First-principles data

α-Al2O3, vacancy on the oxygen sublattice (V_O), charge +1, spin 1/2, about C2 symmetry, nucleus: O with 4 Al at 1.83 to 2.02 Å, 3.48 Å from the atom with the most spin, mean of 2 alike by HSE06 hybrid DFT -> smallest-magnitude principal value of the ¹⁷O hyperfine tensor -9.16 MHz, oxygen-17 hyperfine interaction tensor eigenvalue with the middle absolute value -9.19 MHz, largest-magnitude principal value of the ¹⁷O hyperfine tensor -16.2 MHz, core correction A_1c to the ¹⁷O Fermi-contact hyperfine coupling 1.53 MHz
HfZrO4 in Pc, no. 7, native oxygen interstitial (O_i), polar orthorhombic phase, Hf and Zr in alternate (001) planes, charge -1, spin 1/2, about C1 symmetry, nucleus: O with 1 Zr at 2.05 Å and 2 Hf at 2.05 to 2.19 Å, 2.37 Å from the atom with the most spin by HSE06 hybrid DFT (remark: this charge is never the stable one) -> smallest-magnitude principal value of the ¹⁷O hyperfine tensor -1.14 MHz, oxygen-17 hyperfine interaction tensor eigenvalue with the middle absolute value -1.26 MHz, largest-magnitude principal value of the ¹⁷O hyperfine tensor -11.2 MHz, core correction A_1c to the ¹⁷O Fermi-contact hyperfine coupling 2.47 MHz